* α-quartz silica (space group P3_221), hafnium substitutional on silicon paired with hydrogen at an interstitial site, M_tot = 1 μ_B at q = 0, M_tot = 0 μ_B at q = -1, metastable state at q = -1: r²SCAN (remark: one charge is never the lowest (negative U); one vibration describes it poorly; such barriers missed their lab check, and real ones can be far lower) classical capture barrier from the configuration-coordinate curves (electron capture at charge 0) 0.23 eV, Marcus capture barrier (electron capture at charge 0) 0.14 eV, classical capture barrier from the configuration-coordinate curves (hole capture at charge -1) 1.06 eV, Marcus capture barrier (hole capture at charge -1) 0.36 eV
* monoclinic hafnium oxide (space group P2_1/c), strontium substitutional on hafnium paired with hydrogen at an interstitial site, spin-polarized, total moment 1 μB at charge state -2 and 0 μB at charge state -3: HSE06 (remark: one charge is never the lowest (negative U); the pair isn't bound at some charges; one vibration describes it poorly; such barriers missed their lab check, and real ones can be far lower) classical capture barrier from the configuration-coordinate curves (electron capture at charge -2) 0.06 eV, Marcus capture barrier (electron capture at charge -2) 0.12 eV
* m-zirconia, indium substitutional on zirconium, spin-polarized, total moment 2 μB at charge state +1 and 1 μB at charge state 0: HSE06 (remark: the same atoms are lower as another defect; the host also self-traps holes; from an extrapolated curve; such barriers missed their lab check, and real ones can be far lower) classical capture barrier from the configuration-coordinate curves (hole capture at charge 0) 0.10 eV, Marcus capture barrier (hole capture at charge 0) 0.10 eV
* 4H-silicon carbide (space group P6_3mc), nitrogen at an interstitial site, M_tot = 1 μ_B at q = 0, M_tot = 0 μ_B at q = -1, metastable state at q = 0: r²SCAN (remark: such barriers missed their lab check, and real ones can be far lower) classical capture barrier from the configuration-coordinate curves (electron capture at charge 0) 0.09 eV, Marcus capture barrier (electron capture at charge 0) 0.00 eV, classical capture barrier from the configuration-coordinate curves (hole capture at charge -1) 0.22 eV, Marcus capture barrier (hole capture at charge -1) 0.02 eV
* beta-silicon nitride, arsenic substitutional on silicon, M_tot = 1 μ_B at q = 0, M_tot = 0 μ_B at q = -1, metastable state at q = -1: HSE06 (remark: one charge is never the lowest (negative U); one vibration describes it poorly; such barriers missed their lab check, and real ones can be far lower) classical capture barrier from the configuration-coordinate curves (electron capture at charge 0) 0.78 eV, Marcus capture barrier (electron capture at charge 0) 0.17 eV, Marcus capture barrier (hole capture at charge -1) 0.78 eV
* alpha-alumina, selenium substitutional on oxygen, spin-polarized, total moment 1 μB at charge state +1 and 0 μB at charge state 0: HISS (remark: one charge is never the lowest (negative U); such barriers missed their lab check, and real ones can be far lower) classical capture barrier from the configuration-coordinate curves (hole capture at charge 0) 0.64 eV, Marcus capture barrier (hole capture at charge 0) 0.52 eV
* diamond cubic silicon, substitutional molybdenum, spin-polarized, total moment 2 μB at charge state 0 and 1 μB at charge state -1: HSE06 (remark: such barriers missed their lab check, and real ones can be far lower) classical capture barrier from the configuration-coordinate curves (electron capture at charge 0) 0.01 eV, Marcus capture barrier (electron capture at charge 0) 0.01 eV
* hexagonal La2O3 (space group P-3m1), Mn on La's site, net spin 3 μB at charge +1 and 4 μB at charge 0, in a metastable form at charge 0: r²SCAN (remark: one charge is never the lowest (negative U); the host also self-traps holes; from an extrapolated curve; such barriers missed their lab check, and real ones can be far lower) classical capture barrier from the configuration-coordinate curves (hole capture at charge 0) 0.01 eV
* monoclinic IGZO (space group P2/m), oxygen–zinc divacancy, ordered cations, at the O site with nearest neighbours 2 Ga + 2 Zn (d_avg = 1.99 Å), spin moment 1 μB in the +1 charge state and 0 μB in the 0 charge state: DD-r2SCAN (remark: one charge is never the lowest (negative U); the carrier changes its orbital on the way; such barriers missed their lab check, and real ones can be far lower) classical capture barrier from the configuration-coordinate curves (electron capture at charge +1) 0.53 eV, Marcus capture barrier (electron capture at charge +1) 0.70 eV, Marcus capture barrier (hole capture at charge 0) 0.00 eV
* CuAu-I ordered GaInAs2, gallium antisite on the arsenic site, spin-polarized, total moment 0 μB at charge state 0 and 1 μB at charge state -1: r²SCAN (remark: one charge would lose its carrier to a band; from an extrapolated curve; such barriers missed their lab check, and real ones can be far lower) classical capture barrier from the configuration-coordinate curves (hole capture at charge -1) 0.13 eV
* monoclinic gallium oxide, carbon substitutional on oxygen, 4-coordinate O site, mean O–Ga bond length 2.01 Å, spin-only moments 1 μB (charge -1) and 0 μB (charge -2), charge -1 in a higher-lying local minimum: HSE06 (remark: the host also self-traps holes; from an extrapolated curve; such barriers missed their lab check, and real ones can be far lower) classical capture barrier from the configuration-coordinate curves (hole capture at charge -2) 1.61 eV
* alpha-gallium nitride, scandium substitutional on gallium paired with hydrogen at an interstitial site, spin-polarized, total moment 1 μB at charge state 0 and 0 μB at charge state -1: DD-r2SCAN (remark: one charge is never the lowest (negative U); the pair isn't bound at some charges; such barriers missed their lab check, and real ones can be far lower) classical capture barrier from the configuration-coordinate curves (electron capture at charge 0) 0.11 eV, Marcus capture barrier (electron capture at charge 0) 0.20 eV, Marcus capture barrier (hole capture at charge -1) 0.17 eV
* sinoite (disilicon dinitride oxide), silicon vacancy, M_tot = 0 μ_B at q = 0, M_tot = 1 μ_B at q = -1, metastable state at q = -1: DD-r2SCAN (remark: one charge is never the lowest (negative U); such barriers missed their lab check, and real ones can be far lower) classical capture barrier from the configuration-coordinate curves (electron capture at charge 0) 1.93 eV, Marcus capture barrier (electron capture at charge 0) 1.69 eV, classical capture barrier from the configuration-coordinate curves (hole capture at charge -1) 1.75 eV, Marcus capture barrier (hole capture at charge -1) 1.37 eV
* bixbyite indium oxide (space group Ia-3), gallium substitutional on indium, In site with 6 O ligands, mean bond length 2.18 Å, net spin moment 1 μB when the charge is +1 and 0 μB when it is 0: HISS (remark: such barriers missed their lab check, and real ones can be far lower) classical capture barrier from the configuration-coordinate curves (electron capture at charge +1) 0.31 eV
* diamond-cubic germanium (space group Fd-3m), substitutional gold, spin-polarized, total moment 1 μB at charge state 0 and 0 μB at charge state -1: DD-r2SCAN (remark: the spin is unsure; from an extrapolated curve; such barriers missed their lab check, and real ones can be far lower) classical capture barrier from the configuration-coordinate curves (electron capture at charge 0) 0.37 eV, classical capture barrier from the configuration-coordinate curves (hole capture at charge -1) 0.45 eV